DFT results

Na2MnTiS4 (space group P2/m) (at 300 K) was studied in r2SCAN, where its phonon thermal conductivity equals 1.8 W/m·K, its lattice thermal conductivity κ_pure of isotopically pure material equals 1.8 W/m·K, its lattice thermal conductivity including grain-boundary scattering (100 nm grains) equals 1.6 W/m·K, its thermal diffusivity of the lattice equals 0.90 mm²/s, its volumetric specific heat at constant volume equals 2.04 MJ/(m³ K) and its specific-heat-weighted anharmonic phonon linewidth in percent of frequency equals 5.7.
Within r2SCAN, TaW7 (space group P4/mmm) is found to have a Drude plasma frequency in the a direction of 6.3 eV and a plasma energy along the c axis of 6.2 eV.
The Sc(2p) photoemission peak of CrB-type scandium monosilicide (reference: scandium, in space group 194) was studied in r2SCAN, where its core-electron binding energy (CEBE) measured from the Fermi level equals 398.36 eV, its BE shift equals 0.06 eV, its core-level shift excluding final-state screening equals -0.15 eV and its screening contribution to the core-level shift equals 0.20 eV.
Within r²SCAN with spin–orbit coupling, hole-type charge carriers in SbTa3 (space group Pm-3n) (remark: The undoped crystal's own electrons and holes change the coefficient by 10 μV/K or more up to 10²¹ per cm³ at 300 K, up to 10²¹ at 600 K and up to 10²¹ at 900 K, and the second set's often at heavier doping and lower temperature too. Those values hang on the overlap, and on giving electrons and holes the same relaxation time. HSE06 gives these bands no gap) is found to have a maximum PF/τ at room temperature of 4.6 ×10¹⁰ W/(m K² s), a maximum PF/τ at 600 K of 13 ×10¹⁰ W/(m K² s) and a maximum PF/τ at 900 K of 18 ×10¹⁰ W/(m K² s).
BiBrI2 (space group C2/m) was studied in r²SCAN+rVV10, where its vibrational Helmholtz energy A_vib at 50 K equals 11 meV atom⁻¹, its vibrational Helmholtz energy A_vib at 100 K equals 0.0 meV atom⁻¹, its vibrational Helmholtz energy A_vib at 200 K equals -38 meV atom⁻¹, its vibrational Helmholtz energy A_vib at 298 K equals -89 meV atom⁻¹, its vibrational Helmholtz energy A_vib at 600 K equals -287 meV atom⁻¹ and its vibrational Helmholtz energy A_vib at 1000 K equals -611 meV atom⁻¹.
Within r2SCAN, AsFO4Th (space group C2/m) is found to have a Th root mean square displacement (1D RMSD) at 0 K of 0.028 angstrom, an As root mean square displacement (1D RMSD) at 0 K of 0.034 angstrom, an O root mean square displacement (1D RMSD) at 0 K of 0.064 angstrom and a F root mean square displacement (1D RMSD) at 0 K of 0.072 angstrom.
In2PtSr (space group Cmcm) was studied in r2SCAN, where its 0 K compliance matrix element S11 equals 14.7 1/TPa, its 0 K compliance matrix element S22 equals 18.5 1/TPa, its 0 K compliance matrix element S33 equals 17.0 1/TPa, its 0 K compliance matrix element S12 equals -4.85 1/TPa, its 0 K compliance matrix element S13 equals -8.12 1/TPa and its 0 K compliance matrix element S23 equals -3.12 1/TPa.
Negative charge carriers (e⁻) in Ca2In2O5 (space group Ima2) was studied in HSE06 with spin–orbit coupling, where its thermoelectric power at 600 K and a carrier density of 1e+18 cm⁻³ equals -452 μV/K, its thermoelectric power at 600 K and a carrier density of 1e+19 cm⁻³ equals -258 μV/K and its thermoelectric power at 600 K and a carrier density of 1e+20 cm⁻³ equals -97 μV/K.
O8Sr2Ti3 (space group C2/m) was studied in r2SCAN, where its largest ωLO among the polar modes equals 744 cm-1.
Cr4CuMgSe8 (space group F-43m) was studied in r2SCAN, where its average second-order on-site IFC of Cu atoms equals 66 N/m, its average second-order on-site IFC of Mg atoms equals 107 N/m, its average second-order on-site IFC of Cr atoms equals 149 N/m and its average second-order on-site IFC of Se atoms equals 126 N/m.
MnZrS3 (space group P21/m) (at 600 K) was studied in r2SCAN, where its frequency at 50% cumulative lattice thermal conductivity for 100 nm grains equals 74 cm-1 and its frequency at 90% cumulative lattice thermal conductivity for 100 nm grains equals 198 cm-1.
Within r2SCAN, Cu2CdSnS4 (space group Pmn21) is found to have a vibrational Helmholtz energy A_vib at 50 K of 34 meV atom⁻¹, a vibrational Helmholtz energy A_vib at 100 K of 29 meV atom⁻¹, a vibrational Helmholtz energy A_vib at 200 K of 9 meV atom⁻¹, a vibrational Helmholtz energy A_vib at 298 K of -21 meV atom⁻¹, a vibrational Helmholtz energy A_vib at 600 K of -155 meV atom⁻¹ and a vibrational Helmholtz energy A_vib at 1000 K of -392 meV atom⁻¹.